First-principles data

Si(001)-2×1 with all other surface sites capped by H, band of the Si-O stretch of OH bonded to Si (mixed with the bend of OH bonded to Si; motion of the slab's own bonds; the lower in wavenumber of 2 such; one mode per cell) at the reacting site after the step H2O(g) → OH* + H* (at the two atoms of one dimer (bare Si and bare Ge)), 2.4 nm² surface cell by rev-vdW-DF2 (remark: the product may have lower forms) → mean length of the stretching bonds 1.677 Å
α-cristobalite SiO2(101) with a single-silanol density of 4.9 nm⁻², band of the symmetric Si-C stretch of CH3 bonded to Si (mixed with the symmetric Si-O stretch of O bonded to two Si; one mode per cell) at the reacting site before the step O-SiMe3* + Si2Cl6 → O-Si(SiCl3)Cl2* + SiMe3Cl (earlier: SiMe3(NMe2) binds at O-H and loses NMe2 as HNMe2; SiCl3 = trichlorosilyl), 1.6 nm² surface cell by rev-vdW-DF2 → mean length of the stretching bonds 1.871 Å
hydroxylated α-Al2O3(0001) slab bearing 15.3 bridging OH per square nanometer of surface, band of the symmetric Si-O stretch of O bonded to C and Si (the lower in wavenumber of 2 such; one mode per cell) at the reacting site after the step O-H* + SiPh(OMe)3 → O-SiPh(OMe)2* + MeOH, 1.4 nm² surface cell by PBEsol (remark: the product may have lower forms) → mean length of the stretching bonds 1.665 Å
β-Si3N4(0001) with NH2 and NH coverages of 6.0 and 6.0 nm⁻², band of the symmetric Si-N stretch of NH bonded to two Si (mixed with the rock of SiH3 bonded to N; skeletal bend at SiH3 bonded to N; one mode per cell) at the reacting site after the step N-H* + SiH3(NiPr2) → N-SiH3* + HNiPr2, 1.5 nm² surface cell by PBEsol (remark: the product may have lower forms) → mean length of the stretching bonds 1.724 Å
(2×1)-reconstructed Ge(100) surface with each dimer capped by one SH and one H and all SH on the same side of the row, band of the antisymmetric N-C stretch of CH3 bonded to N (3 modes per cell) at the reacting site after the step S-H* + Hf(NMe2)4 → S-Hf(NMe2)3* + HNMe2, 1.3 nm² surface cell by r2SCAN+rVV10 (remark: the product may have lower forms) → mean length of the stretching bonds 1.448 Å, Cartesian force constant between the bond's two atoms (along the bond) 20.6 eV/Å²
amorphous InGaZnO4 with 6.9 OH per nm², band of the Al-Cl stretch of Cl bonded to Al (one mode per cell) at the reacting site after the step O-AlCl2* + H2O → O-AlCl(OH)* + HCl (earlier: AlCl3 monomer binds at O-H and loses Cl as HCl), 1.2 nm² cell by r2SCAN+rVV10 (remark: one small patch, and a learned potential made the glass; the product may have lower forms) → mean length of the stretching bonds 2.109 Å
clean Mo(110), band of the C-H stretch of CH bonded to two C and two Mo (the higher in wavenumber of 2 such; one mode per cell) at the reacting site after the step aniline → NHPh* + H* (aniline dissociates at a bond to H), 1.1 nm² surface cell by PBEsol (remark: the product may have lower forms) → mean length of the stretching bonds 1.098 Å
hydroxyl-terminated monoclinic HfO2(-111) with 2.3 terminal and 2.3 bridged OH per nm², band of the O-H stretch of hydrogen-bonded OH bonded to two Hf (the 3rd highest in wavenumber of 3 such; one mode per cell) at the reacting site after the step O-H* + TiCl4 → O-TiCl3* + HCl, 1.3 nm² surface cell by rev-vdW-DF2 (remark: the product may have lower forms) → mean length of the stretching bonds 1.015 Å
Ru(0001) with a (2×2) O adlayer at quarter-monolayer coverage in hcp hollows, band of the antisymmetric C-H stretch of CH3 bonded to Al (2 modes per cell) at the reacting site after the step AlMe3 → AlMe2* + Me*, 1.0 nm² surface cell by r2SCAN+rVV10 (remark: the product may have lower forms) → mean length of the stretching bonds 1.095 Å, Cartesian force constant between the bond's two atoms (along the bond) 29.9 eV/Å²
bare Rh(111), band of the antisymmetric C-H stretch of CH3 bonded to two Rh (one mode per cell) at the reacting site after the step AlMe3 → AlMe2* + Me*, 1.0 nm² cell by PBEsol (remark: the product may have lower forms) → mean length of the stretching bonds 1.107 Å
adsorbate-free TiN(100), band of the symmetric C-H stretch of CH3 bonded to Si (3 modes per cell) at the reacting site after the step SiMe3Cl → SiMe3* + Cl*, 1.2 nm² surface cell by r2SCAN+rVV10 (remark: the product may have lower forms) → mean length of the stretching bonds 1.099 Å, Cartesian force constant between the bond's two atoms (along the bond) 28.8 eV/Å²